Simulation summary

A Zn atom (neighbours O at 1.91, 1.94, 1.96 and 2.32 Å; nearest metal Ga at 2.82 Å; 2.35 Å from the defect) at interstitial H (charge +1; as a hydroxyl; nearest metals Zn at 2.4 Å, Zn at 2.5 Å, Ga at 2.6 Å, Zn at 2.7 Å and In at 2.7 Å) in In-Ga-Zn oxide (amorphous, 1:3:2 metal atomic ratio) was studied in r²SCAN ΔSCF (remark: not checked against measurements; a learned potential made the glass; without the cell's charged background, about 0.2 eV higher per unit of positive charge), where its ΔEB(Zn 2p) with respect to the pristine-film Zn average equals 0.64 eV. Within LAK ΔSCF on r²SCAN geometries, a Zn atom (neighbours O at 1.90, 1.96, 1.99 and 2.02 Å; nearest metal Zn at 2.83 Å) in amorphous In-Ga-Zn oxide (In:Ga:Zn = 2:1:3) (defect-free, quenched sample 2) (remark: not checked against measurements; a learned potential made the glass) is found to have a ΔEB(Zn 2p) with respect to the pristine-film Zn average of 0.03 eV.